Task: estimate the DFT-LDA result for the (11-20) surface of VTi3C3N [R3m] (4.5 Å film) (remark: doubtful: it includes the strain energy of another functional's geometry).
Answer: surface energy σ 4.0 J m⁻²

Task: estimate the HSE06 hybrid DFT result for Rh₈V(100) [I4/mmm] (8.0 Å thick film) (remark: doubtful: it includes the strain energy of another functional's geometry).
Answer: surface energy σ 2.6 J m⁻²

Task: estimate the MS-PBEl result for NiHfP(112̄0) [P6₃/mmc] (7.4 Å thick film) (remark: doubtful: it includes the strain energy of another functional's geometry).
Answer: surface energy σ 2.1 J m⁻²

Task: estimate the DFT (PBEsol) result for HfTiCrN₃(112̄0) [P3m1] (6.1 Å thick film) (remark: not the ground state).
Answer: surface energy σ 2.7 J m⁻²

Task: estimate the DFT (PBEsol) result for RbCsTe₃(110) [Cmc2₁] (20.5 Å thick film).
Answer: surface energy σ 0.2 J m⁻²

Task: estimate the DFT (PBEsol) result for K₂RbCl₃(010) [Immm] (12.7 Å thick film).
Answer: surface energy σ 0.1 J m⁻²

Task: estimate the HSE06 hybrid DFT result for Rh₅Ge₃(100) [Pbam] (5.4 Å thick film) (remark: doubtful: it includes the strain energy of another functional's geometry).
Answer: surface energy σ 1.8 J m⁻²

Task: estimate the r2SCAN meta-GGA result for Pt₄B(0001) [R3̄m] (21.0 Å thick film).
Answer: surface energy σ 1.4 J m⁻²

Q: What does PBEsol+D3 give for ordered Ba₀.₂Ca₀.₈Te(110) [C2/m] (8.6 Å thick film) (remark: doubtful: it includes the strain energy of another functional's geometry)?
A: The surface energy σ is 0.9 J m⁻².

Q: What does r2SCAN meta-GGA give for the (101) surface of Ba2TeH2 [I4/mmm] (12.4 Å film)?
A: The surface energy σ is 0.5 J m⁻².

Q: What does r²SCAN+SOC give for Sn₂GaAu₂(010) [Cmc2₁] (19.4 Å thick film) (remark: doubtful: it includes the strain energy of another functional's geometry)?
A: The surface energy σ is 0.7 J m⁻².

Q: What does rev-vdW-DF2 give for the (10-10) surface of La2Ir [P-3m1] (3.6 Å film) (remark: doubtful: it includes the strain energy of another functional's geometry)?
A: The surface energy σ is 1.1 J m⁻².

Q: What does DFT (PBEsol) give for ordered Hf₂Ge₀.₅Si₀.₅(100) [I422] (9.8 Å thick film)?
A: The surface energy σ is 2.7 J m⁻².

Task: estimate the r²SCAN+D3(BJ) result for ordered Mg₀.₂₅Zn₀.₇₅O(010) [P2₁/m] (7.5 Å thick film).
Answer: surface energy σ 2.2 J m⁻²

Q: What does r²SCAN+SOC give for the (11-20) surface of MgHgZn2S4 [R3m] (5.9 Å film) (remark: doubtful: it includes the strain energy of another functional's geometry)?
A: The surface energy σ is 0.5 J m⁻².

Q: What does HSE03 give for the (100) surface of Zr4TiIn3 [I4/mmm] (8.7 Å film) (remark: doubtful: it includes the strain energy of another functional's geometry)?
A: The surface energy σ is 1.5 J m⁻².